| crystal | case | method | r(As-Cl) (center to ligand) [Å] | arsenic–nitrogen distance [Å] | angle between two As–Cl bonds [°] | angle between the As–Cl and As–N bonds [°] |
|---|---|---|---|---|---|---|
| gaseous AsCl2(NiPr2)⁻ | doublet, anion of: dichloro(diisopropylamino)arsine | ωB97X-D3(BJ) | 2.524 | 1.804 | 160 | 93 |